Formula; Symmetry; Method; Result
PbIn6; R-3; DFT-r2SCAN; "density 7.78 g/cm³; cohesive energy 2.44 eV/atom; states at Fermi level 0.43 per eV per atom"
Sc6Sb5Te; P4/mmm; DFT-r2SCAN; bulk modulus 70 GPa